Simulation summary

When the gas-phase abstraction MoO2Br2 + GeH3 → MoO2Br + GeH3Br is calculated with ωB97X-D3(BJ), the length of the reacting Mo–Br bond in the first reactant is 2.38 Å, the Mayer bond order (MBO) of the reactive Mo–Br bond in the first reactant is 1.03 and the Hirshfeld charge of Mo in the first reactant is 0.83 e.